Computed values

* H$_{2}$ on the GaN(0001) surface with 3/4 ML NH$_{2}$ and 1/4 ML NH$_{3}$ on the top Ga atoms, non-dissociative adsorption, θ = 0.95 nm⁻²: rev-vdW-DF2//r2SCAN+rVV10 (remark: not checked against measurements; the slab has an unscreened polarization field) E$_{ad}$ (negative values indicate attraction to the surface) -0.05 eV
* Mo$_{3}$Si (Pm$\bar{3}$n), Cr diffusing by the vacancy mechanism, substitutional on the Mo site, paired with V_Mo: DFT (r2SCAN) Bader charge on Cr at the saddle point 0.31 e, local magnetic moment on Cr in the transition state 0 Bohr magnetons, V$_{rel}$ (saddle point) -6.7 Å3, nearest chromium-molybdenum distance at the transition state 2.37 Å, nearest chromium-silicon distance at the transition state 2.55 Å
* gaseous PBr3, name: phosphorus tribromide: binary-encounter-Bethe (BEB) theory on G0W0 levels//ωB97X-D3(BJ) (remark: this method missed its lab check) maximum of the total ionization cross section σ$_{ion}$(E) for electron collisions 16.3 Å²
* bare Ni(111), ordered monolayer of the phosphonic acid C12H27O3P (R-PO(OH)2 → RPO3* + H2, R = dodecyl), 4.81 molecules per nm², 1 per cell: rev-vdW-DF2 (remark: not checked against measurements; uncertain by about 0.2 μB) spin moment of the ferromagnetic slab after coating minus that before 0.7 μB per molecule